DFT results

PET-OMat-S (machine-learned potential) predicts that tetragonal Mg$_{4}$Ag$_{5}$Bi (P4/mmm) (remark: without LO-TO splitting) has a highest zone-center phonon frequency of 234 cm-1.

vdW-DF2 predicts that Si substituting for Al in Zr5AlSb3 (P63/mcm) (1 in 4) (remark: doubtful: it includes the strain energy of another functional's geometry) has a substitution energy of -0.34 eV.

rVV10 gives Zr2Sn2S7Se (Pm) a bulk modulus of 36 GPa.

CAM-B3LYP gives a P substitutional on S (site 2 of 2) in trigonal HfSn$_{4}$S$_{2}$Se$_{8}$ (P3m1) (x_P = 12.5%) a computed gap between filled and empty levels of 2.483 eV, a net spin moment of the cell of 1 μB and a largest spin moment on one atom of 0.496 μB.